Calculated properties

Within rev-vdW-DF2//r2SCAN+rVV10, the reaction [C3H3N2]H* + HfCl4 → [C3H3N2]HfCl3* + HCl at a full inhibitor layer of imidazole (bound by imidazole + OH* → C3H3N2* + H2O; 3.3 per nm²) on non-crystalline HfO2 with 6.7 surface OH groups per square nanometer (1.19 nm² cell) (remark: not checked against measurements; an unconfirmed saddle; one patch of a glass that a learned potential made) is found to have a ΔETS (vs. separated reactants) of 0.09 eV and a reaction barrier from the adsorbed state of 2.00 eV.
The reaction Ru(EtCp)2 → C14H17Ru* + H* (by C-H scission; Ru(EtCp)2 = bis(ethylcyclopentadienyl)ruthenium) at a full inhibitor layer of aniline (bound by aniline + OH* → C6H6N* + H2O; 2.7 per nm²), less one molecule per cell, on a-MoO3 with 4.1 OH/nm² (Mo native oxide model) (1.46 nm² cell) was studied in HSE06-D3(BJ)//r2SCAN+rVV10 (remark: not checked against measurements; from a constrained structure, not a true saddle; one patch of a glass that a learned potential made), where its ΔETS (vs. separated reactants) equals 0.28 eV, its reaction barrier from the adsorbed state equals 1.37 eV and its transition-state destabilization by the inhibitor (positive if raised), inhibited minus uninhibited surface at their respective best sites equals 0.28 eV.
Within optB88-vdW//r2SCAN+rVV10, the reaction [C6H5N]H* + HfCl4 → [C6H5N]HfCl3* + HCl at a full inhibitor layer of aniline (bound by aniline → C6H6N* + ½ H2; 3.4 per nm²) on bare WC(0001), ending in W (0.88 nm² cell) (remark: not checked against measurements; from a constrained structure, not a true saddle; the layer has a lower form; the products lie above the transition state) is found to have a ΔETS (vs. separated reactants) of 0.27 eV.
Within optB88-vdW//r2SCAN+rVV10, the reaction AlEt3 → C6H14Al* + H* (by C-H scission; AlEt3 = triethylaluminium) at a full inhibitor layer of butanethiol (bound by BuSH → C4H9S* + ½ H2; 6.1 per nm²), less one molecule per cell, on bare W(110) surface (1.48 nm² cell) (remark: not checked against measurements; from a constrained structure, not a true saddle; the inhibitors move aside, over an unknown barrier; the reference layer relaxed to a lower form; the top may be a constrained point on the way into the layer) is found to have a ΔETS (vs. separated reactants) of 0.71 eV and a transition-state destabilization by the inhibitor (positive if raised), inhibited minus uninhibited surface at their respective best sites of 2.45 eV.
Within rev-vdW-DF2//r2SCAN+rVV10, the reaction [C5H7O2]* + RuCpEt(CO)2 → Et* + [C5H7O2]Ru(C5H5)(CO)2* (RuCpEt(CO)2 = dicarbonyl(cyclopentadienyl)(ethyl)ruthenium) at a full inhibitor layer of acetylacetone (enol) (bound by Hacac → C5H7O2* + ½ H2; 3.4 per nm²) on bare TiN(100) slab (1.78 nm² cell) (remark: not checked against measurements; from a constrained structure, not a true saddle) is found to have a ΔETS (vs. separated reactants) of 4.54 eV.
Within ωB97M-V//r2SCAN+rVV10, the reaction Ru(tmm)(CO)3 → RuC7H6O3* (in which its C bonds to the surface's O; Ru(tmm)(CO)3 = tricarbonyl(trimethylenemethane)ruthenium) on clean, unfunctionalized surface of amorphous Al2O3 (1.11 nm² cell) (remark: r2SCAN+rVV10 missed its lab check on barriers; one patch of a glass that a learned potential made) is found to have a ΔETS (vs. separated reactants) of -0.68 eV.
The reaction Ru(tmm)(CO)3 → Ru(tmm)(CO)2* + CO* (Ru(tmm)(CO)3 = tricarbonyl(trimethylenemethane)ruthenium) at a full inhibitor layer of butylphosphonic acid (bound by BuPO3H2 → PC4H10O3* + ½ H2; 4.8 per nm²) on bare Pt(111) surface (1.67 nm² cell) was studied in optB88-vdW//r2SCAN+rVV10 (remark: not checked against measurements; from a constrained structure, not a true saddle; the inhibitors move aside, over an unknown barrier), where its ΔETS (vs. separated reactants) equals 3.02 eV, its reaction barrier from the adsorbed state equals 3.49 eV and its transition-state destabilization by the inhibitor (positive if raised), inhibited minus uninhibited surface at their respective best sites equals 6.05 eV.
The reaction Si(NCO)4 → Si(NCO)3* + NCO* at a full inhibitor layer of aniline (bound by aniline → C6H6N* + ½ H2; 2.6 per nm²), less one molecule per cell, on bare Mo(110) surface (1.54 nm² cell) was studied in r2SCAN+rVV10 (remark: not checked against measurements), where its ΔETS (vs. separated reactants) equals -3.05 eV, its transition-state destabilization by the inhibitor (positive if raised), inhibited minus uninhibited surface at their respective best sites equals 1.15 eV and its ΔE_rxn (separated reactants → adsorbed products) equals -3.16 eV.
Within r2SCAN+rVV10, the reaction MoCl5 → MoCl5* (in which the surface's O-H bond parts) on GaN(0001) with three OH and one H2O per four surface Ga atoms (1.05 nm² cell) (remark: this method missed its lab check on barriers; from a constrained structure, not a true saddle; the polar slab has an unscreened field; the slab has a lower form) is found to have a ΔETS (vs. separated reactants) of -0.48 eV.
Within optB88-vdW//r2SCAN+rVV10, the reaction Ru(tmm)(CO)3 → C7H5O3Ru* + H* (by C-H scission; Ru(tmm)(CO)3 = tricarbonyl(trimethylenemethane)ruthenium) at a full inhibitor layer of 1,3-dimethylimidazol-2-ylidene (bound by IMe → C5H7N2* + ½ H2; 3.8 per nm²), less one molecule per cell, on bare Ru(0001) surface (1.57 nm² cell) (remark: not checked against measurements; the top may be a constrained point on the way into the layer) is found to have a ΔETS (vs. separated reactants) of 0.04 eV and a reaction barrier from the adsorbed state of 1.01 eV.
The reaction [C6H6O3P]* + HfCl4 → Cl* + [C6H6O3P]HfCl3* at a full inhibitor layer of phenylphosphonic acid (bound by PhPO3H2 → PC6H6O3* + ½ H2; 4.7 per nm²) on bare Cu(111) (1.48 nm² cell) was studied in r2SCAN+rVV10 (remark: not checked against measurements; a higher saddle may lie on the way; from a constrained structure, not a true saddle; includes a rearrangement of the surface), where its ΔETS (vs. separated reactants) equals 0.74 eV and its reaction barrier from the adsorbed state equals 1.18 eV.
Within r2SCAN+rVV10, the reaction HfCl4 → HfCl3* + Cl* at a full inhibitor layer of aniline (bound by aniline → aniline*; 1.3 per nm²) on bare Ir(111) (1.59 nm² cell) (remark: not checked against measurements) is found to have a ΔETS (vs. separated reactants) of -2.44 eV, a reaction barrier from the adsorbed state of 0.54 eV, a transition-state destabilization by the inhibitor (positive if raised), inhibited minus uninhibited surface at their respective best sites of -0.66 eV and a ΔE_rxn (separated reactants → adsorbed products) of -2.88 eV.